{"formula": "single Mo atom adsorbed on clean GaAs(110)", "xc": "HSE06//r²SCAN+rVV10", "remark": "the same calculation in r2SCAN+rVV10 missed its lab check on barriers; the adatom is metastable, as it's lower once it enters or rearranges the surface; it may sink or react before it hops; it lies within the top layers, so is no ordinary adatom; the saddle lies beneath the surface; assumes that the spin changes freely along the path; functionals disagree on its spin", "hopping diffusion barrier in the second easiest direction [eV]": 1.366}